Computed values

We ran PBE on Cu3PAs [Pmm2] and found that its DOS within ~0.4 eV of EF is 0.528 states/eV per atom.
When Bi substituting for Se (next to 2 Hf and 1 Ta) in a sheet of HfTaSe4 (6.25% Bi) is calculated with PBE, the DOS within ~0.4 eV of EF is 0.386 states/eV per atom.
When the point defect O_N (site 3 of 3) in Ga3AlN3As [P3m1, trigonal] (1-in-12 replacement) is calculated with PBEsol, the DOS within ~0.4 eV of EF is 0.149 states/eV per atom.
We ran r2SCAN+SOC on In substituting for Ge (site 1 of 2) in CuGaGe2O6 [R3] (1 in 8) and found that its DOS within ~0.4 eV of EF is 0.170 states/eV per atom.
We ran PBE on HfZr2Ta3N6 [P-62m, hexagonal] and found that its DOS within ~0.4 eV of EF is 0.358 states/eV per atom, its VRH shear modulus G is 166.6 GPa, its VRH-averaged elastic modulus E is 419.2 GPa, its maximum zone-centre vibrational frequency of the computational cell is 644.5 1/cm and its E_mix (ref. ZrTaN2 and HfTaN2, both P-6m2) is -0.109 meV/atom.
When the point defect C_B in YB6 [Pm-3m, cubic] (4.17% C-doped) is calculated with PBEsol, the DOS within ~0.4 eV of EF is 0.128 states/eV per atom.
When the point defect Cd_Al in Cr2AlB2 MAB phase (1-in-5 replacement) is calculated with PBEsol, the DOS within ~0.4 eV of EF is 0.598 states/eV per atom.
We ran LDA on TaNbW2Se7Te [Cm, monoclinic] and found that its DOS within ~0.4 eV of EF is 0.464 states/eV per atom and its E_mix (ref. Nb2W2Se7Te and Ta2W2Se7Te, both Cm) is 1.461 meV/atom.
We ran PBE on the neutral point defect V_Si in Li15Si4 [I-43d, cubic] (calculated in a cell of 38 atoms) and found that its DOS within ~0.4 eV of EF is 0.194 states/eV per atom.
When the point defect Al_Si (site 2 of 7) in Si7C6Ge [Cm, monoclinic] (14.3% Al-doped) is calculated with GFN1-xTB (tight binding), the DOS within ~0.4 eV of EF is 0.158 states/eV per atom.
We ran PBE on the neutral point defect V_Al (site 2 of 2) in MgAl3B8 [P6/mmm, hexagonal] (calculated in a cell of 48 atoms) and found that its DOS within ~0.4 eV of EF is 0.112 states/eV per atom.
When the neutral point defect Mo_i in Mo3ReS6Se2 [Cm, monoclinic] (calculated in a cell of 24 atoms) is calculated with r2SCAN+rVV10 (remark: doubtful: the cells may differ in a second way, such as a distortion that only some of them made, so their differences needn't come from the stated change), the DOS within ~0.4 eV of EF is 0.332 states/eV per atom.
We ran LDA on the point defect O_N (site 2 of 3) in Hf3CN2 [P2/m, monoclinic] (1-in-8 replacement) and found that its DOS within ~0.4 eV of EF is 0.267 states/eV per atom.
When the point defect Sb_Sn (site 3 of 5) in Sn5Ge4Si [Cm, monoclinic] (1-in-15 replacement) is calculated with PBE+D3(BJ), the DOS within ~0.4 eV of EF is 0.147 states/eV per atom.
When NbAl12 [Im-3, cubic] is calculated with TPSS, the DOS within ~0.4 eV of EF is 0.462 states/eV per atom.
We ran r2SCAN+D3(BJ) on Mo3ReS8 [Pmm2, orthorhombic] and found that its DOS within ~0.4 eV of EF is 0.257 states/eV per atom.